Compound, Case, Method, Remark, Result
Si22C22O33H66 model of organosilicate glass (SiCOH) with a methyl-to-silicon ratio of 1, "reaction Si-O + CH3OH → Si-OCH3 + H-O of one molecule with one Si-O bond, at one Si–O–Si linkage of 127°, 1.64 Å breaking bond selected for a low-energy saddle point, target Si bonded to 3 O and 1 C, leaving O to 2 Si", r2SCAN on r2SCAN+rVV10 geometries, the same calculation in r2SCAN+rVV10 missed its lab check on reaction energies; the glass is a bond-switching model, "ΔrE relative to the infinitely separated molecule and glass, negative if exoergic 0.06 eV"
adsorbate-free α-Al2O3(1-102), "etch step *OH + *OH → *O + H2O(g) (H2O forming from OH and a neighbouring OH; once the site has reacted with 2 HF), cell area 1.22 nm²", rev-vdW-DF2//r2SCAN+rVV10, not checked against measurements; the initial surface may have a lower form, net energy change of the reaction ending in isolated products 3.77 eV
the reaction HCOOH* → HCO* + OH* on Ir(111) precovered with 1.9 (EtCp) per nm², 1.61 nm² cell, optB88-vdW//rev-vdW-DF2, not checked against measurements, "reaction energy relative to isolated adsorbed species, without coadsorbate interactions 0.05 eV"
reaction Si3H8* → SiH3SiH2* + SiH3* on Si-terminated CoSi2(111) precovered with 2.7 Me-amd per nm², "1.49 nm² cell, Me-amd: N,N'-dimethylacetamidinate", rev-vdW-DF2, "not checked against measurements; the layer rearranges into a higher form than its reference, and a lower one may exist; the layer has a lower arrangement that the search missed", "reaction energy relative to isolated adsorbed species, without coadsorbate interactions -1.35 eV"
bond-switching model of amorphous SiO2 at normal density, "reaction Si-O + HBr → Si-Br + H-O of one molecule with one Si-O bond, breaking one 1.64 Å bond, chosen for its low saddle-point energy, between an attacked Si with 4 O ligands and a leaving O linking 2 Si at an angle of 113°", r2SCAN+rVV10, this method missed its lab check on reaction energies; the glass is a bond-switching model, "ΔrE relative to the infinitely separated molecule and glass, negative if exoergic 0.49 eV"
the reaction N2H4* → 2 NH2* on Rh(211) precovered with 5.6 Cl per nm², 1.07 nm² cell, rev-vdW-DF2, not checked against measurements, "reaction energy relative to isolated adsorbed species, without coadsorbate interactions -0.86 eV"
CH3N(CH)CH2(ads) → CH3N(CH)CH(ads) + H(ads) on RuAl(110) with mixed Al/Ru termination, -, optB88-vdW//rev-vdW-DF2, not checked against measurements, "reaction energy relative to isolated adsorbed species, without coadsorbate interactions -0.26 eV"
Ta(110) with 0.8×10¹⁴ F/cm² on its terrace, "etch step *TaF2 + *F → TaF3(g) (the Ta is an adatom, and takes F from the terrace), 1.23 nm² supercell", rev-vdW-DF2//r2SCAN+rVV10, not checked against measurements, "reaction energy with the adsorbed products as the final state 0.74 eV; ΔE_reaction (product adsorbed, most stable form found) 0.54 eV"
step ZrBr4* + SiCl3* → ZrBr3* + SiBrCl3* on the Si-terminated (021) facet of ZrSi2 (axes c < a < b), -, r2SCAN+rVV10//rev-vdW-DF2, this method puts whole depositions too far uphill, "reaction energy relative to isolated adsorbed species, without coadsorbate interactions 0.96 eV"
Ta(HI)(NH)I4* → Ta(NH)I4* + HI* on the N-terminated ε-TaN(10-11) surface, -, optB88-vdW//rev-vdW-DF2, this method puts whole depositions too far uphill, "reaction energy relative to isolated adsorbed species, without coadsorbate interactions -3.04 eV"
"organosilicate glass (SiCOH) in porous form (methyl:Si = 2:3, cell formula Si27C18O45H54)", "reaction Si-CH3 + HBr → Si-Br + CH4 of one molecule with one Si-CH3 bond, one bond chosen as representative, 1.84 Å long, coordination 3 O + 1 C at the attacked Si and 3 H + 1 Si at the leaving C, angles to the bond at that C 110°, 111°, 111°", r2SCAN on r2SCAN+rVV10 geometries, the same calculation in r2SCAN+rVV10 missed its lab check on reaction energies; the glass is a bond-switching model, "reaction energy ΔE (from the isolated molecule and bare glass, byproduct released as gas, negative if favorable) -0.95 eV"
adsorbate-free InP(110), "etch step *PH2 + *PH → *P + PH3(g) (PH3 forming from PH2 and a neighbouring PH; once the site has reacted with 3 HBr), 1.47 nm² supercell", ωB97M-V//r2SCAN+rVV10, not checked against measurements; other bonds change too; the initial surface may have a lower form; the reference surface relaxed to a lower form, "ΔEr for forming the separated products 1.87 eV; ΔE of reaction to fully separated products, at the best site located 1.05 eV"
hydroxylated rutile SnO2(110) with 4.7 terminal and 4.7 bridging OH groups per nm², "reaction O-H* + Hf(NMe2)4 → O-Hf(NMe2)3* + HNMe2 (first ligand exchange), 1.29 nm² supercell", HSE06-D3(BJ)//r2SCAN+rVV10, "not checked against measurements; a structure isn't fully relaxed; charge probably enters the slab's conduction band, so it's sensitive to the k-mesh and method; sensitive to the slab's thickness", "reaction energy ΔE, separated reactants → separated products, at the most favorable site found -2.00 eV"
dissociation step *COH → *OH + *C on the Al-terminated (100) facet of NiAl, -, optB88-vdW//rev-vdW-DF2, not checked against measurements, "reaction energy relative to isolated adsorbed species, without coadsorbate interactions -2.65 eV"
Ti(CH3)Cl3* → Ti(CH3)Cl2* + Cl* on the Si/Ti-terminated C54-TiSi2(131) surface (lattice parameters a < b < c), -, RPBE//rev-vdW-DF2, this method puts whole depositions too far uphill, "reaction energy relative to isolated adsorbed species, without coadsorbate interactions -1.19 eV"
reaction Hf(CH3)(NH3)Cp2* → Hf(NH3)Cp2* + CH3* on Hf/N-terminated HfN(100), -, r2SCAN+rVV10//rev-vdW-DF2, this method puts whole depositions too far uphill, "reaction energy relative to isolated adsorbed species, without coadsorbate interactions -1.61 eV"
elementary step *CH3NH → *CH2NH + *H on tetragonal-phase MoSi2(110) with mixed Mo/Si termination, -, r2SCAN+rVV10//rev-vdW-DF2, not checked against measurements, "reaction energy relative to isolated adsorbed species, without coadsorbate interactions -0.11 eV"
amorphous phase of Si4O5N2, "reaction Si-N + HBr → Si-Br + H-N of one molecule with one Si-N bond, one site selected as typical, initial bond length 1.73 Å, attacked Si linked to 2 O and 2 N, leaving-group N to 3 Si at 123° and 125° to the bond being broken", rev-vdW-DF2 on r2SCAN+rVV10 geometries, the same calculation in r2SCAN+rVV10 missed its lab check on reaction energies; a learned potential made the glass; the attacked bond doesn't fully break, "ΔrE relative to the infinitely separated molecule and glass, negative if exoergic 0.56 eV"
the reaction HCOOH* → COOH* + H* on Ru(0001) precovered with 2.0 CH2CHCHCH2 per nm², 1.02 nm² cell, rev-vdW-DF2, not checked against measurements, "reaction energy relative to isolated adsorbed species, without coadsorbate interactions -0.86 eV"
*CNC(CH3)NC → *CNC(CH2)NC + *H over Ni(111), -, optB88-vdW//rev-vdW-DF2, not checked against measurements, "reaction energy relative to isolated adsorbed species, without coadsorbate interactions 0.65 eV"
the reaction Al(hfac)(CH3)* → Al(CH3)* + hfac* on Al/Cu-terminated θ-CuAl2(101), hfac: hexafluoroacetylacetonate, RPBE//rev-vdW-DF2, this method puts whole depositions too far uphill; the surface itself rearranges, "reaction energy relative to isolated adsorbed species, without coadsorbate interactions 1.16 eV"
NHNH_ad → 2 NH_ad on Pt(111), -, rev-vdW-DF2, not checked against measurements, "reaction energy relative to isolated adsorbed species, without coadsorbate interactions -1.24 eV"
Cl-terminated Si(100)-(2×1) (one Cl per dimer atom), "etch step (*Ge)(*Si)SiCl2 + Cl(g) → (*Ge)SiCl3 + *Si• (Cl• breaking the Si-Si back bond; once the site has reacted with 1 Cl2; Ge in place of one of the site's Si neighbours), cell area 1.18 nm²", HSE06-D3(BJ)//r2SCAN+rVV10, not checked against measurements; includes the strain of a crowded layer; without the halogen atom's spin-orbit coupling, reaction energy ΔE at the best site identified (product minus isolated reactants) -2.54 eV
"hydroxylated ZnO (wurtzite) (0001), 5.6 bridging OH/nm^2", "reaction O-H* + O-InMe2* → (O)2InMe* + CH4 (later ligand exchange; following O-H* + InMe3 → O-InMe2* + CH4; the grafted In is bonded to one O and one OH of the surface), 1.08 nm² supercell", HSE06-D3(BJ)//r2SCAN+rVV10, not checked against measurements; may be largely strain; the polar slab has an unscreened field, "ΔE to the non-interacting products (reaction energy) 0.58 eV; ΔE(ads. products), pre-desorption reaction energy 0.32 eV; desorption energy E_des (gaseous product) 0.25 eV"
amorphous ZrO2, "reaction Zr-O + H2S → Zr-SH + H-O of one molecule with one Zr-O bond, at one 2.01 Å bond picked for a low transition state, with the attacked Zr bonded to 6 O, and the leaving O to 3 Zr at angles of 99° and 151° to the bond", PBE0-D3(BJ) on r2SCAN+rVV10 geometries, the same calculation in r2SCAN+rVV10 missed its lab check on reaction energies; a learned potential made the glass; other bonds change too; the search is unsure in glasses with a metal; the attacked bond doesn't fully break, "ΔrE relative to the infinitely separated molecule and glass, negative if exoergic 0.16 eV"
adsorbate-free GaSb(110), "etch step (*Sb)2(*SbF)GaF → the surface without it + GaF(g) (GaF leaving; once the site has reacted with 1 F2), 1.58 nm² supercell", r2SCAN+rVV10, not checked against measurements; it's only for a move to another site, reaction energy with the adsorbed products as the final state 0.89 eV
reaction Mo(CH3C(CH2)(CH3)N)((CH3)3CN)(N(CH3)2)2* → Mo((CH3)3CN)(N(CH3)2)2* + CH3C(CH2)(CH3)N* on Si-terminated Mo5Si3(110), -, optB88-vdW//rev-vdW-DF2, this method puts whole depositions too far uphill, "reaction energy relative to isolated adsorbed species, without coadsorbate interactions -1.23 eV"
HCOOH* → HCOO* + H* on Mo(321) precovered with 5.4 I/nm², supercell area of 1.11 nm², rev-vdW-DF2, "not checked against measurements; the layer rearranges into a higher form than its reference, and a lower one may exist", "reaction energy relative to isolated adsorbed species, without coadsorbate interactions -1.24 eV"
β-Si3N4(0001) with a mixed termination of 6.0 NH2 nm⁻² and 6.0 NH nm⁻², "etch step (*N)2Si(OH)2 + H2O(g) + H2O(g) → (*N)Si(OH)3 + *NH + H2O(g) (H2O breaking the Si-N back bond, with a second H2O as the proton's relay; once the site has reacted with 1 H2O; the site also has a dative bond to *NH2), cell area 1.50 nm²", rev-vdW-DF2//r2SCAN+rVV10, not checked against measurements; other bonds change too, reaction energy ΔE at the most favourable site found (isolated reactants to isolated products) -1.49 eV
"hydroxylated anatase TiO2(001), with 4.7 terminal OH per nm²", "reaction O-Ti(NMe2)3* + OH → O-Ti(NMe2)2(OH)* + NMe2 (ligand's substitution by a radical; following O-H* + Ti(NMe2)4 → O-Ti(NMe2)3* + HNMe2; the grafted Ti is bonded to one O of the surface), 1.28 nm² cell", r2SCAN+rVV10, not checked against measurements; the starting surface has a lower form, reaction energy with both reactants and products at infinite separation -1.65 eV
the reaction Al(C2H5)(MeCp)* → Al(MeCp)* + C2H5* on Al-terminated D023-ZrAl3(110), -, r2SCAN+rVV10//rev-vdW-DF2, this method puts whole depositions too far uphill, "reaction energy relative to isolated adsorbed species, without coadsorbate interactions -0.15 eV"
dissociation of adsorbed SiH3CH3 into adsorbed CH3 and SiH3 on Si-terminated Mo3Si(110) with 7.4 preadsorbed Br atoms per nm², supercell area of 1.35 nm², optB88-vdW//rev-vdW-DF2, "not checked against measurements; the layer rearranges into a higher form than its reference, and a lower one may exist; an adsorbed state may be short-lived", "reaction energy relative to isolated adsorbed species, without coadsorbate interactions 1.37 eV"